Simulation summary

When P42/mnm RuO2(100) on F-43m AlP(110) is calculated with r2SCAN+rVV10, the shortest nearest-neighbor distance across the interface is 1.66 Å and the interface dipole potential is 0.59 eV. We ran r2SCAN with HSE06 band edges on the ScNi2Ga–CdTe(001) interface (remark: this method failed its lab check) and found that its electron Schottky barrier is 0.11 eV and its hole Schottky barrier is 1.14 eV. When the In0.4375Ga0.5625P–AlAs heterointerface, pseudomorphic on GaAs(001) is calculated with HSE06+SOC, the conduction band offset of the second layer with respect to the first layer is -0.077 eV, the valence band offset of the first layer with respect to the second layer is 0.094 eV, the theoretical energy gap of the first layer is 1.955 eV and the theoretical energy gap of the second layer is 1.971 eV. When C49-structured TiSi2(111) covered by Ag(001) is calculated with r2SCAN+rVV10, the separation work is 1.83 J m⁻², the Wad (capped at 2γ_metal) is 1.83 J m⁻², the contact angle θ is 66 degrees and the separation between the metal and substrate slabs is 1.82 Å. We ran dielectric-dependent PBE0 on amorphous In2O3 on GaN (remark: a learned potential made the glass) and found that its theoretical insulator bandgap Eg is 2.353 eV. We ran r2SCAN+rVV10 on HfSi(210) covered by Sn(100) and found that its separation work is 1.54 J m⁻², its Wad (capped at 2γ_metal) is 1.19 J m⁻², its contact angle θ is 0 degrees and its separation between the metal and substrate slabs is 2.35 Å. We ran r²SCAN on crystalline Zr3NbC4 on amorphous HfO2 (remark: a learned potential made the glass) and found that its vacuum work function of the electrode cleaved from the insulator is 3.352 eV and its ideal work of separation with unrelaxed surfaces is 1.717 J m⁻². When Zr(0001) on BaF2(110) (fluorite structure) is calculated with r2SCAN+rVV10 with HSE06 band edges, the electron Schottky barrier is 2.24 eV. When the Ga(010)–ML PdSe2 interface is calculated with r2SCAN+rVV10 (remark: the sheet didn't stay whole), the work of separation without relaxation is 2.213 J m⁻², the sheet-to-surface distance is 1.906 Å, the work function Φ of the contact is 4.803 eV and the change in vacuum level upon adsorption of the 2D material is 0.291 eV. When Pmn2_1 AgCd2GaS4(110) on top of P-3m1 ZrS2(0001) is calculated with r2SCAN+rVV10 with HSE06 band edges, the valence band offset of the film with respect to the substrate is 0.47 eV and the conduction band offset of the film with respect to the substrate is 1.02 eV. When SiO2(amorphous)/HfO2(largely crystalline) with a layer of 50% Sm–50% Sr mixed oxide is calculated with r2SCAN with HSE06's opening (remark: a learned potential made the glass; 4f levels left out), the theoretical band gap Eg of the slab is 4.842 eV. When Co on β-Ga2O3(010) is calculated with r²SCAN, the interfacial energy is 2.22 J m⁻². When MgRh on CdS(10-10) is calculated with r2SCAN with HSE06 band edges (remark: this method failed its lab check), the electron Schottky barrier is 0.09 eV and the hole Schottky barrier is 2.07 eV. When Fm-3m Al(111)/F-43m BAs(110) is calculated with r2SCAN+rVV10, the shortest nearest-neighbor distance across the interface is 2.24 Å and the interface dipole potential is -0.94 eV. When the NbS–6H-SiC(000-1) interface is calculated with r2SCAN with HSE06 band edges (remark: this method failed its lab check), the electron Schottky barrier is 1.46 eV and the hole Schottky barrier is 1.45 eV. When the Ti(11-20)–ML PtSe2 interface is calculated with r2SCAN+rVV10 with HSE06 band edges (remark: the sheet didn't stay whole; this method failed a lab check: a barrier's change between two contacts, against spectra), the electron Schottky barrier is 1.957 eV and the hole Schottky barrier is -0.216 eV. We ran r2SCAN+rVV10 on F-43m GaP(110)/R-3 Y6WO12(01-12) and found that its ideal work of separation (W_sep) is 1.27 J m⁻², its shortest nearest-neighbor distance across the interface is 1.88 Å and its interface dipole potential is 2.38 eV. We ran HSE06+SOC on In0.8125Ga0.1875As0.875P0.125/InP on InP(001) and found that its conduction band offset of the second layer with respect to the first layer is 0.375 eV, its valence band offset of the first layer with respect to the second layer is 0.467 eV, its theoretical energy gap of the first layer is 0.542 eV and its theoretical energy gap of the second layer is 1.384 eV. When BeAl2O4(101) covered by CuPd(110) is calculated with r2SCAN+rVV10 with HSE06 band edges, the electron Schottky barrier is 4.92 eV. When a film of Pnma Ru2Si(001) on Pm-3m PbTiO3(100) is calculated with r2SCAN+rVV10 with HSE06 band edges (remark: this method failed a lab check: a barrier's change between two metals on one substrate), the electron Schottky barrier is 0.37 eV and the hole Schottky barrier is 2.33 eV. When monolayer MoS2 on ZrSiTe is calculated with r2SCAN+rVV10 with HSE06 band edges (remark: this method failed a lab check: a barrier's change between two contacts, against spectra), the electron Schottky barrier is 0.786 eV and the hole Schottky barrier is 1.292 eV. We ran r²SCAN on cobalt substitution for platinum at the PtSi(110)/Si(111) interface (1.3×10¹⁴ per cm²) (remark: an idealized interface; this method failed its lab check) and found that its segregation energy from bulk PtSi is 0.36 eV and its Schottky barrier height change for electrons relative to the clean interface is 0.05 eV. We ran r2SCAN+rVV10 on In(101) on SrHfO3(001) (orthorhombic perovskite structure) (remark: this method failed a lab check: a work of adhesion's change between two substrates) and found that its separation work is 0.79 J m⁻², its Wad (capped at 2γ_metal) is 0.79 J m⁻² and its contact angle θ is 59 degrees. We ran r2SCAN+rVV10 on I4/mmm Y2BiO2(001)/Fm-3m MgSe(100) and found that its shortest nearest-neighbor distance across the interface is 3.22 Å and its interface dipole potential is 1.39 eV. We ran r2SCAN+rVV10 on P4/mmm SrNb4O6(001)/P-4m2 InGaAs2(001) [zincblende (100)] (remark: this method failed a lab check: work of separation) and found that its ideal work of separation (W_sep) is 1.15 J m⁻². We ran r²SCAN on crystalline AuMo on amorphous ZrO2 with 4.5 O/nm² between them (remark: a learned potential made the glass; this method failed its lab check) and found that its Φm,eff is 4.952 eV. We ran r²SCAN on S in place of Si at the interface of CoSi2(111) on Si(111), type B (1.95×10¹⁴ per cm²) (remark: a lone dopant may differ; an idealized interface; this method failed its lab check) and found that its Schottky barrier height change for electrons relative to the clean interface is -0.26 eV. We ran r2SCAN+rVV10 on I41/amd TiO2(112) on Pnma Sb2Se3(100) and found that its ideal work of separation (W_sep) is 0.23 J m⁻², its shortest nearest-neighbor distance across the interface is 2.57 Å and its interface dipole potential is 0.55 eV. When CdPSe3/GeSe bilayer is calculated with r2SCAN+rVV10 with HSE06 band edges, the conduction band offset of the top layer with respect to the bottom layer is -0.670 eV. We ran r2SCAN+rVV10 on F-43m GaSb(110)/P-4m2 CdZnTe2(100) [zincblende (110)], lattice match 3 and found that its ideal work of adhesion is 0.49 J m⁻², its distance between the closest film and substrate atoms is 2.41 Å and its interface dipole energy is -0.02 eV. When the crystalline MoAlN2–a-Al2O3 interface, with 4.5 O/nm² at the interface is calculated with r²SCAN (remark: a learned potential made the glass), the vacuum work function of the electrode cleaved from the insulator is 5.444 eV. When Pm-3m VIr3(100)/I4/mmm Ba4Sb2O(001) is calculated with r2SCAN+rVV10 (remark: this method failed a lab check: work of separation), the ideal work of separation (W_sep) is 1.99 J m⁻².